## loss of the CH3C(O)CHC(CH2)O ligand from adsorbed Rh(CH3C(O)CHC(CH2)O)(C2H4)2, giving Rh(C2H4)2* + CH3C(O)CHC(CH2)O*, on Rh(111)
harmonic transition-state theory on r²SCAN+rVV10//rev-vdW-DF2 results
remark: the same calculation in rev-vdW-DF2 missed its lab check on barriers; the slab's lower magnetic state isn't used
log₁₀ of the forward rate constant k_f (s⁻¹) at 200 °C: 9.6
log₁₀ of the forward rate constant k_f (s⁻¹) at 300 °C: 10.3
log₁₀ of the forward rate constant k_f (s⁻¹) at 400 °C: 10.8
log10(k_rev/s⁻¹) at 300 °C, per site at unit coverages: 9.1

## reaction AlH(dmap)* → Al(dmap)* + H* on Al/Ni-terminated NiAl(110), dmap: 1-dimethylamino-2-propoxide
harmonic transition-state theory on RPBE//rev-vdW-DF2 results
log₁₀ of the forward rate constant k_f (s⁻¹) at 200 °C: 13.0
log₁₀ of the forward rate constant k_f (s⁻¹) at 300 °C: 13.1
log₁₀ of the forward rate constant k_f (s⁻¹) at 400 °C: 13.1
log10(k_rev/s⁻¹) at 300 °C, per site at unit coverages: 9.8

## surface decomposition of SiH2F* to SiHF* + H* on the Si termination of TiSi2(111) in the C54 phase
harmonic transition-state theory on RPBE//rev-vdW-DF2 results
log₁₀ of the forward rate constant k_f (s⁻¹) at 200 °C: 11.5
log₁₀ of the forward rate constant k_f (s⁻¹) at 300 °C: 11.8
log₁₀ of the forward rate constant k_f (s⁻¹) at 400 °C: 12.0
log10(k_rev/s⁻¹) at 300 °C, per site at unit coverages: 8.5

## reaction Ru(C2H5)(Cp)* → Ru(C2H5)* + (Cp)* on Ru(0001)
harmonic transition-state theory on RPBE//rev-vdW-DF2 results
log₁₀ of the forward rate constant k_f (s⁻¹) at 200 °C: 8.1
log₁₀ of the forward rate constant k_f (s⁻¹) at 300 °C: 9.1
log₁₀ of the forward rate constant k_f (s⁻¹) at 400 °C: 9.8
log10(k_rev/s⁻¹) at 300 °C, per site at unit coverages: 3.7

## MoSi2(110) surface step SiH2F2(a) → SiH2F(a) + F(a) (tetragonal phase, Mo/Si-terminated)
harmonic transition-state theory on rev-vdW-DF2 results
remark: this method missed its lab check on barriers; it probably has a faster way to split
log₁₀ of the forward rate constant k_f (s⁻¹) at 200 °C: 4.4
log₁₀ of the forward rate constant k_f (s⁻¹) at 300 °C: 5.9
log₁₀ of the forward rate constant k_f (s⁻¹) at 400 °C: 7.0
log10(k_rev/s⁻¹) at 300 °C, per site at unit coverages: 9.7
reactive sticking coefficient at 300 °C (log10): -0.1

## reaction SiI3CH3* → SiI2CH3* + I* on Si-terminated ZrSi2(021) (axes c < a < b)
harmonic transition-state theory on optB88-vdW//rev-vdW-DF2 results
remark: the same calculation in rev-vdW-DF2 missed its lab check on barriers
log₁₀ of the forward rate constant k_f (s⁻¹) at 200 °C: 11.5
log₁₀ of the forward rate constant k_f (s⁻¹) at 300 °C: 11.7
log₁₀ of the forward rate constant k_f (s⁻¹) at 400 °C: 11.9
log10(k_rev/s⁻¹) at 300 °C, per site at unit coverages: -3.3
reactive sticking coefficient at 300 °C (log10): 0.0

## CH3NH2* → CH2NH2* + H* on Cu(111)
harmonic transition-state theory on optB88-vdW//rev-vdW-DF2 results
remark: the same calculation in rev-vdW-DF2 missed its lab check on barriers
log₁₀ of the forward rate constant k_f (s⁻¹) at 200 °C: -1.4
log₁₀ of the forward rate constant k_f (s⁻¹) at 300 °C: 1.1
log₁₀ of the forward rate constant k_f (s⁻¹) at 400 °C: 2.9
log10(k_rev/s⁻¹) at 300 °C, per site at unit coverages: 9.0
reactive sticking coefficient at 300 °C (log10): -8.2

## elementary step SiH4(ads) + F(ads) → SiH3(ads) + HF(ads) on the Si-terminated (10-12) surface of NbSi2
harmonic transition-state theory on RPBE//rev-vdW-DF2 results
200 °C forward rate constant per site at unit coverages, log10(k/s⁻¹): -1.4
300 °C forward rate constant per site at unit coverages, log10(k/s⁻¹): 1.2
400 °C forward rate constant per site at unit coverages, log10(k/s⁻¹): 3.1
log10(k_rev/s⁻¹) at 300 °C, per site at unit coverages: 6.0

## decomposition of chemisorbed or physisorbed CH2NH to surface-bound CHNH and H on Hf/N-terminated HfN(100)
harmonic transition-state theory on RPBE//rev-vdW-DF2 results
remark: the program warned about an electronic state
log₁₀ of the forward rate constant k_f (s⁻¹) at 200 °C: 5.4
log₁₀ of the forward rate constant k_f (s⁻¹) at 300 °C: 6.7
log₁₀ of the forward rate constant k_f (s⁻¹) at 400 °C: 7.6
log10(k_rev/s⁻¹) at 300 °C, per site at unit coverages: 7.2
reactive sticking coefficient at 300 °C (log10): 0.0

## the reaction Si2* → 2 Si* on Ru/Si-terminated CsCl-type RuSi(110)
harmonic transition-state theory on optB88-vdW//rev-vdW-DF2 results
remark: the same calculation in rev-vdW-DF2 missed its lab check on barriers
log₁₀ of the forward rate constant k_f (s⁻¹) at 200 °C: 5.4
log₁₀ of the forward rate constant k_f (s⁻¹) at 300 °C: 6.8
log₁₀ of the forward rate constant k_f (s⁻¹) at 400 °C: 7.8
log10(k_rev/s⁻¹) at 300 °C, per site at unit coverages: 8.6

## reaction Ir(EtCp)(cod)* → Ir(cyclo[CCH2CH2CHCHCH2CH2CH])(EtCp)* + H* on Ir(111) precovered with 7.4 O per nm², 1.61 nm² cell, cod: 1,5-cyclooctadiene
harmonic transition-state theory on optB88-vdW//rev-vdW-DF2 results
remark: the same calculation in rev-vdW-DF2 missed its lab check on clean surfaces' barriers; includes a transfer of charge that depends on the cell, and is probably overstated; may be too fast, as any rise to the separated fragments isn't counted
log₁₀ of the forward rate constant k_f (s⁻¹) at 200 °C: 1.5
log₁₀ of the forward rate constant k_f (s⁻¹) at 300 °C: 3.5
log₁₀ of the forward rate constant k_f (s⁻¹) at 400 °C: 4.9

## the reaction CH2CH* → CH2* + CH* on Si-terminated CoSi2(111)
harmonic transition-state theory on optB88-vdW//rev-vdW-DF2 results
remark: the same calculation in rev-vdW-DF2 missed its lab check on barriers
log₁₀ of the forward rate constant k_f (s⁻¹) at 200 °C: -3.6
log₁₀ of the forward rate constant k_f (s⁻¹) at 300 °C: -0.7
log₁₀ of the forward rate constant k_f (s⁻¹) at 400 °C: 1.4
log10(k_rev/s⁻¹) at 300 °C, per site at unit coverages: 7.1

## reaction cyclo[CH(SiH)CHCHCHCH]* → cyclo[CH(Si)CHCHCHCH]* + H* on Si-terminated Mo3Si(110)
harmonic transition-state theory on optB88-vdW//rev-vdW-DF2 results
remark: the same calculation in rev-vdW-DF2 missed its lab check on barriers
log₁₀ of the forward rate constant k_f (s⁻¹) at 200 °C: 10.1
log₁₀ of the forward rate constant k_f (s⁻¹) at 300 °C: 10.7
log₁₀ of the forward rate constant k_f (s⁻¹) at 400 °C: 11.1

## the reaction AlH3(N(CH3)3)* → AlH2(N(CH3)3)* + H* on Al-terminated θ-CuAl2(001) precovered with 2.2 acac per nm², 1.83 nm² cell, acac: acetylacetonate
harmonic transition-state theory on rev-vdW-DF2 results
remark: this method missed its lab check on clean surfaces' barriers; the surface itself rearranges; the layer rearranges into a higher form than its reference, and a lower one may exist; the layer has a lower arrangement that the search missed; the barrier may be too high, as the path starts above the reactants' lowest state; may be too fast, as any rise to the separated fragments isn't counted
log₁₀ of the forward rate constant k_f (s⁻¹) at 200 °C: 0.1
log₁₀ of the forward rate constant k_f (s⁻¹) at 300 °C: 2.4
log₁₀ of the forward rate constant k_f (s⁻¹) at 400 °C: 4.0

## step in which adsorbed N2H4 and adsorbed I react to give adsorbed NH2NH and adsorbed HI on Mo(321)
harmonic transition-state theory on optB88-vdW//rev-vdW-DF2 results
remark: the same calculation in rev-vdW-DF2 missed its lab check on barriers
200 °C forward rate constant per site at unit coverages, log10(k/s⁻¹): -3.7
300 °C forward rate constant per site at unit coverages, log10(k/s⁻¹): -0.7
400 °C forward rate constant per site at unit coverages, log10(k/s⁻¹): 1.3
log10(k_rev/s⁻¹) at 300 °C, per site at unit coverages: 9.8

## the reaction SiClCH2CHCH2* → SiCH2CHCH2* + Cl* on Ni-terminated δ-Ni2Si(100) (axes b < a < c)
harmonic transition-state theory on RPBE//rev-vdW-DF2 results
log₁₀ of the forward rate constant k_f (s⁻¹) at 200 °C: 9.0
log₁₀ of the forward rate constant k_f (s⁻¹) at 300 °C: 9.7
log₁₀ of the forward rate constant k_f (s⁻¹) at 400 °C: 10.1
log10(k_rev/s⁻¹) at 300 °C, per site at unit coverages: 7.7

## surface reaction BHN(C(CH3)(NCH3))(CH3)(ads) → BN(C(CH3)(NCH3))(CH3)(ads) + H(ads) on Ni(111)
harmonic transition-state theory on rev-vdW-DF2 results
remark: this method missed its lab check on barriers
log₁₀ of the forward rate constant k_f (s⁻¹) at 200 °C: 13.0
log₁₀ of the forward rate constant k_f (s⁻¹) at 300 °C: 13.1
log₁₀ of the forward rate constant k_f (s⁻¹) at 400 °C: 13.1
log10(k_rev/s⁻¹) at 300 °C, per site at unit coverages: 8.9

## SiBr3Cl* → SiBr3* + Cl* on the Si-terminated tetragonal WSi2(112) surface
harmonic transition-state theory on r²SCAN+rVV10//rev-vdW-DF2 results
remark: the same calculation in rev-vdW-DF2 missed its lab check on barriers
log₁₀ of the forward rate constant k_f (s⁻¹) at 200 °C: 4.8
log₁₀ of the forward rate constant k_f (s⁻¹) at 300 °C: 6.3
log₁₀ of the forward rate constant k_f (s⁻¹) at 400 °C: 7.4
log10(k_rev/s⁻¹) at 300 °C, per site at unit coverages: -9.2
reactive sticking coefficient at 300 °C (log10): -6.4

## reaction Ni(CH2CHCH2)(Cp)* → Ni(Cp)* + CH2CHCH2* on Si-terminated NiSi2(111)
harmonic transition-state theory on RPBE//rev-vdW-DF2 results
remark: DFT didn't follow the whole path
log₁₀ of the forward rate constant k_f (s⁻¹) at 200 °C: 11.2
log₁₀ of the forward rate constant k_f (s⁻¹) at 300 °C: 11.7
log₁₀ of the forward rate constant k_f (s⁻¹) at 400 °C: 12.0
log10(k_rev/s⁻¹) at 300 °C, per site at unit coverages: 3.3
reactive sticking coefficient at 300 °C (log10): -3.1

## the reaction SiClN(CH3)2* → N(CH3)2* + SiCl* on Ni/Si-terminated NiSi(111)
harmonic transition-state theory on optB88-vdW//rev-vdW-DF2 results
remark: the same calculation in rev-vdW-DF2 missed its lab check on barriers; the surface itself rearranges; the saddle has no imaginary mode on a rigid slab; the barrier may be too low, as DFT didn't follow the whole path
log₁₀ of the forward rate constant k_f (s⁻¹) at 200 °C: 8.6
log₁₀ of the forward rate constant k_f (s⁻¹) at 300 °C: 9.3
log₁₀ of the forward rate constant k_f (s⁻¹) at 400 °C: 9.9

## *CH3NH2 → *CH3NH + *H on RuAl(100) (Al-terminated)
harmonic transition-state theory on RPBE//rev-vdW-DF2 results
remark: the program warned about an electronic state
log₁₀ of the forward rate constant k_f (s⁻¹) at 200 °C: 3.2
log₁₀ of the forward rate constant k_f (s⁻¹) at 300 °C: 4.9
log₁₀ of the forward rate constant k_f (s⁻¹) at 400 °C: 6.1

## the reaction Ta(cyclo[CCHCHCHCH])(CO)4* → Ta(CO)4* + cyclo[CCHCHCHCH]* on Al-terminated Al3Ta(110)
harmonic transition-state theory on r²SCAN+rVV10//rev-vdW-DF2 results
remark: the same calculation in rev-vdW-DF2 missed its lab check on barriers
log₁₀ of the forward rate constant k_f (s⁻¹) at 200 °C: 9.3
log₁₀ of the forward rate constant k_f (s⁻¹) at 300 °C: 10.0
log₁₀ of the forward rate constant k_f (s⁻¹) at 400 °C: 10.5
log10(k_rev/s⁻¹) at 300 °C, per site at unit coverages: 10.3

## the reaction Ti(C2H5)Cl3* → TiCl3* + C2H5* on Al-terminated γ-TiAl(110)
harmonic transition-state theory on rev-vdW-DF2 results
remark: this method missed its lab check on barriers
log₁₀ of the forward rate constant k_f (s⁻¹) at 200 °C: 7.0
log₁₀ of the forward rate constant k_f (s⁻¹) at 300 °C: 8.2
log₁₀ of the forward rate constant k_f (s⁻¹) at 400 °C: 9.1
log10(k_rev/s⁻¹) at 300 °C, per site at unit coverages: 10.0

## CH3NH* dissociation to CH3* + NH* on Mo5Si3(110)-Si
harmonic transition-state theory on optB88-vdW//rev-vdW-DF2 results
remark: the same calculation in rev-vdW-DF2 missed its lab check on barriers
log₁₀ of the forward rate constant k_f (s⁻¹) at 200 °C: -10.9
log₁₀ of the forward rate constant k_f (s⁻¹) at 300 °C: -6.6
log₁₀ of the forward rate constant k_f (s⁻¹) at 400 °C: -3.5
log10(k_rev/s⁻¹) at 300 °C, per site at unit coverages: -10.6